First-principles data

At the HISS level, a S-for-O substitution (S_O) in monoclinic zirconium(IV) oxide (on the O site with 3 Zr neighbours at a mean 2.09 Å, net spin 0 μB at charge +4 and 1 μB at charge +3) (remark: it has rearranged away from the named sites; one charge is never the lowest (negative U); this method missed its lab check) shows a charge-state transition level (3+/4+) referenced to the VBM of 2.98 eV and a charge-state transition level (3+/4+) under the CBM of 3.15 eV.